Computed values

PdIn2SiSe6 [P-1]
functional: r²SCAN+rVV10
energy of formation: -0.55 eV/atom

Ca₂(C₂O₄)(O₂) [C2/m], (111) facet
functional: DFT (r2SCAN)
surface energy: 0.28 J/m2
measured: Ca2(C2O4)(O2) (R-3c): surface energy = 0.23 J/m² (experimental)

Mn₄Rh₃Pt [P4/mmm]
functional: DFT (r2SCAN)
net moment: 0.00 μB/atom

Y2AlO4 [I4/mmm]
functional: DFT (r2SCAN)
bulk modulus: 187 GPa

strontium diazenide [Immm]
functional: DFT (r2SCAN)
largest atomic moment: 0.33 μB
magnetisation: 0.00 T
lead of parallel spins over the best other order: -45.5 meV per magnetic atom

PdAgGa₂ [P3̄m1]
functional: DFT (r2SCAN)
density: 8.72 g/cm³
energy above competing phases: 136 meV/atom
cohesive energy: 3.37 eV/atom
states at Fermi level: 0.26 per eV per atom

Ca5YNi3O12 [C2]
functional: DFT (r2SCAN)
volume: 11.7 Å³/atom

Mg₃NiMo₄N₈ [P6₃/mmc]
functional: DFT (r2SCAN)
energy of formation: -0.87 eV/atom

CoMn₂WO₆ [R3]
functional: r²SCAN+U
density: 6.61 g/cm³
energy above competing phases: 26 meV/atom

BiPd2ZrS6 [P2/m]
functional: r²SCAN+rVV10
volume: 21.3 Å³/atom

SnWSe5 [P1]
functional: r²SCAN+rVV10
density: 5.90 g/cm³
energy above competing phases: 114 meV/atom
cohesive energy: 3.96 eV/atom

Cu₃AlP₂ [I4̄2d]
functional: r²SCAN+rVV10
density: 5.47 g/cm³
energy above competing phases: 110 meV/atom
cohesive energy: 4.06 eV/atom